Calculated properties

With r2SCAN, we obtain for V_O with 2 added H near the m-HfO2(001)/a-SiO2 interface (5.9 Å into the monoclinic HfO2 from interface 1) (remark: one site in one model; its depth differs with its charge; not checked against measurements) a binding energy (positive if bound) relative to 2 separate atoms of interstitial H 4.7 Å into the monoclinic HfO2 (Fermi level at mid-gap of monoclinic HfO2) of 2.41 eV and a binding energy (positive if bound) relative to 2 separate atoms of interstitial H 4.7 Å into the monoclinic HfO2 (Fermi level at the CBM of monoclinic HfO2) of 1.26 eV.